HSE06 at r²SCAN's lattice run on wurtzite AlN (P63mc), O on N's site next to S on N's site, charge 0, C1 symmetry finished: mean distance from O to 2 Al neighbours (for the defect's O) = 1.772 Å
HSE06 at r²SCAN's lattice run on zinc-blende AlAs (F-43m), O on As's site, charge -1, Cs symmetry finished: mean distance from O to 2 Al neighbours (for the defect's O, 64-site cell, one k-point) = 1.848 Å